Simulation summary

GGA-PBEsol gives monoclinic Pb2SiTeSe3 [No. 11] a theoretical band gap of 0.76 eV.
HSE06 hybrid DFT gives orthorhombic HfTiCr4 [No. 51] (-4.5% uniaxial strain along [100], other dimensions held) a theoretical band gap of 0.00 eV.
r²SCAN+D3(BJ) predicts that orthorhombic Y3NbO7 [No. 63] (+2.4% biaxial strain in the (001) plane) has a theoretical band gap of 3.37 eV.
evGW0@r²SCAN gives cubic PbTiO3 [No. 221] a theoretical band gap of 3.31 eV.
DFT-LDA predicts that trigonal Ti2N2O [No. 164] has a theoretical band gap of 0.26 eV.
GGA-PBEsol gives orthorhombic PdGe2 [No. 64] (+4.5% uniaxial strain along [001], other dimensions held) a theoretical band gap of 0.00 eV.
HISS predicts that monoclinic HfZr2VN4 [No. 8] has a theoretical band gap of 0.00 eV.
EV93 predicts that rhombohedral GaCuSO [No. 160] has a theoretical band gap of 0.51 eV.
WC predicts that trigonal PtSbSe [No. 156] has a theoretical band gap of 0.00 eV.
GFN1-xTB (tight binding) gives trigonal Ge4Si7C [No. 156] (-0.75% biaxial strain in the (0001) plane) a theoretical band gap of 0.00 eV.
HSE06+D3(BJ) gives monoclinic GaBr2I [No. 12] (at 6 GPa) a theoretical band gap of 3.64 eV.
HSEsol predicts that monoclinic Ti2ZrMoS8 [No. 10] has a theoretical band gap of 0.00 eV.